With r2SCAN, we obtain for tetragonal Li3Pt2Sb2 [I-42d] (spin-unpolarized) a D_calc of 9.08 g/cc, a cohesive energy of 3.76 eV/atom and a DOS at the Fermi level of 0.41 per eV per atom.
Calculations on cubic PBr4Cl [P-43m] with r2SCAN+rVV10 yield a computed energy gap of 2.51 eV.
With r2SCAN, we obtain for orthorhombic rubidium tin trichloride (RbSnCl3) [Pnma] (spin-unpolarized) a mean atomic volume of 34.4 A^3/atom.
With r2SCAN, we obtain for triclinic K2Si4S9 [P1] a D_calc of 2.22 g/cc and a cohesive energy of 4.05 eV/atom.
Calculations on CdRu2O6 [P42/mnm] with r2SCAN yield a computed energy gap of 0.29 eV.
Calculations on tetragonal Pt2AcO4 [I41/a] with PBEsol yield a total magnetic moment per atom of 0.00 μ_B/atom.
Calculations on monoclinic Cu3Au2O6 [C2] with HSE06 yield a computed energy gap of 1.75 eV.
With r2SCAN, we obtain for Zr6FeSb2 [P-62m] a total magnetic moment per atom of 0.00 μ_B/atom.
Calculations on tetragonal Mg2PtH [I4/mcm] with PBE yield a D_calc of 6.98 g/cc, an energy above the convex hull of competing phases of 45 meV atom⁻¹, a cohesive energy of 3.20 eV/atom and a DOS at the Fermi level of 0.24 per eV per atom.
Calculations on monoclinic Cs3AgAu2Sb2 [C2/m] with r2SCAN+rVV10 yield a D_calc of 6.62 g/cc, an energy above the convex hull of competing phases of -5 meV atom⁻¹ and a cohesive energy of 2.86 eV/atom.
With PBE, we obtain for orthorhombic ScTa4B4C [Immm] a mean atomic volume of 11.7 A^3/atom.
Calculations on tetragonal CuGaSnSe4 [I-4] with r2SCAN+rVV10 yield a computed minimum direct band gap of 0.85 eV.
With PBE, we obtain for monoclinic CsW2ReSe3 [P21/m] a total magnetic moment per atom of 0.00 μ_B/atom.
With PBE, we obtain for tetragonal CaCo2B2 [I4/mmm] a D_calc of 4.74 g/cc, an energy above the convex hull of competing phases of -35 meV atom⁻¹, a cohesive energy of 5.28 eV/atom and a DOS at the Fermi level of 0.18 per eV per atom.
Calculations on Cs5I4Cl [P4/mmm] with r2SCAN+rVV10 yield a total magnetic moment per atom of 0.00 μ_B/atom.
Calculations on monoclinic K3PdP2I [P21/m] (gap: HSE06, wavelength: 589, thickness: 500) with r2SCAN+rVV10 with independent particles and HSE06's gap, at long wavelengths yield an independent-particle refractive index in the long-wavelength limit of 2.38 and an IPA birefringence Δn(0) in the static limit of 0.376.